Computed values

| compound | symmetry | method | remark | result |
|---|---|---|---|---|
| In$_4$S$_3$Se$_3$ | P2/m, No. 10 | PBE+D3(BJ) | - | G$_H$ 17.09 GPa; VRH Young's modulus 44.36 GPa; Poisson's ratio (Voigt–Reuss–Hill average) 0.298 |
| Mg$_5$HgS$_3$Te$_3$ | P3m1, No. 156 | PET-MAD-S 1.6 (machine-learned potential) | - | G$_H$ 16.20 GPa; VRH Young's modulus 43.24 GPa; elastic stiffness coefficient c$_{11}$ 67.37 GPa; elastic stiffness coefficient c$_{12}$ 33.14 GPa; elastic stiffness coefficient c$_{13}$ 29.29 GPa; elastic stiffness coefficient c$_{33}$ 74.22 GPa |
| LiCdBi | F-43m | vdW-DF-cx | doubtful: the differences between the cells may be largely numerical noise or rounding | G$_H$ 12.66 GPa; VRH Young's modulus 34.01 GPa; elastic stiffness coefficient c$_{11}$ 47.97 GPa; elastic stiffness coefficient c$_{12}$ 30.29 GPa; elastic stiffness coefficient c$_{44}$ 16.10 GPa |
| SnPb$_4$Ge$_5$ | I-4, No. 82 | PET-OMAD-S (machine-learned potential) | - | G$_H$ 14.60 GPa; VRH Young's modulus 39.32 GPa; elastic stiffness coefficient c$_{11}$ 58.44 GPa; elastic stiffness coefficient c$_{12}$ 32.98 GPa; elastic stiffness coefficient c$_{13}$ 37.04 GPa; elastic stiffness coefficient c$_{33}$ 54.38 GPa |